rhombohedral MgHg$_2$ZnTe$_4$ (No. 160) | DFT (r2SCAN) | electron effective mass m* 0.04 m₀
tetragonal CaWSe$_4$ (No. 88) | DFT-PBEsol | electron effective mass m* 0.76 m₀
orthorhombic BeCd$_2$O$_3$ (No. 44) | DFT-PBEsol | electron effective mass m* 0.14 m₀
trigonal Ba$_3$HfZrTiO$_9$ (No. 156) | r²SCAN+D3(BJ)-ATM | electron effective mass m* 0.72 m₀
tetragonal CdZn$_3$O$_4$ (No. 115) | LDA+U | electron effective mass m* 0.14 m₀
rhombohedral Al$_4$BAs$_3$P$_2$ (No. 160) | N12 | electron effective mass m* 0.13 m₀
orthorhombic MgSbAs (No. 24) | DFT (r2SCAN) | electron effective mass m* 0.19 m₀
rhombohedral HfZrRh$_2$As$_2$ (No. 160) | DFT-PBEsol (remark: doubtful: two programs disagree under PBEsol) | electron effective mass m* 0.44 m₀
cubic perovskite BaSiO$_3$ (No. 221) | MS-PBEl | electron effective mass m* 0.22 m₀
trigonal InGaAlN$_3$ (No. 156) | mBJ | electron effective mass m* 0.22 m₀
triclinic Hf$_3$Se$_3$S$_2$Te (No. 1) | rVV10 (remark: doubtful) | electron effective mass m* 0.49 m₀
trigonal Al$_2$AsSb (No. 156) | mBJ | electron effective mass m* 0.16 m₀
K3Nb2BiO9 (P-3m1) | DFT-PBEsol | electron effective mass m* 0.37 m₀
LiZrRuSb (F-43m) | DFT (r2SCAN) | electron effective mass m* 0.52 m₀
rhombohedral RbTlO (No. 160) | MS0 | electron effective mass m* 0.29 m₀
Cs2AuScH6 (Cm) | DFT-PBEsol | electron effective mass m* 1.19 m₀
tetragonal MgBe$_2$ZnS$_4$ (No. 111) | r²SCAN+D3(BJ)-ATM | electron effective mass m* 0.50 m₀
monoclinic Rb$_2$AuAgSe$_2$ (No. 12) | DFT (r2SCAN) | electron effective mass m* 0.36 m₀
monoclinic AgAuBi$_2$O$_4$ (No. 12) | DFT (r2SCAN) | electron effective mass m* 0.36 m₀
monoclinic CuCdGaS$_3$ (No. 8) | HLE16 | electron effective mass m* 0.27 m₀
monoclinic K$_2$ThSnS$_4$ (No. 10) | DFT-PBEsol | electron effective mass m* 0.87 m₀
monoclinic Ca$_6$Se$_3$TeS$_2$ (No. 12) | DFT (r2SCAN) (remark: doubtful) | electron effective mass m* 0.40 m₀
triclinic Sn$_4$S$_6$TeSe (No. 1) | r²SCAN+D3(BJ) | electron effective mass m* 0.37 m₀
tetragonal Ca$_2$AsCl (No. 123) | DFT (r2SCAN) | electron effective mass m* 0.21 m₀
rhombohedral CaBiO$_3$ (No. 146) | r²SCAN+D3(BJ)-ATM (remark: doubtful) | electron effective mass m* 4.13 m₀
monoclinic HgBi$_2$F$_8$ (No. 12) | r²SCAN+rVV10 | electron effective mass m* 1.64 m₀
trigonal Cd$_6$Zn$_2$SSe$_7$ (No. 156) | rev-vdW-DF2 | electron effective mass m* 0.05 m₀
triclinic HfSe$_2$Br$_2$ (No. 2) | r²SCAN+D3(BJ) (remark: doubtful) | electron effective mass m* 1.41 m₀
Zn5S3Te2 (Imm2) | DFT (r2SCAN) | electron effective mass m* 0.16 m₀
CaSiTeO6 (P312) | DFT-PBEsol | electron effective mass m* 0.54 m₀
FrRb2TaO4 (I-42m) | DFT-PBEsol | electron effective mass m* 0.44 m₀
trigonal Cs$_2$BaMnBr$_6$ (No. 164) | r²SCAN+rVV10 | electron effective mass m* 1.29 m₀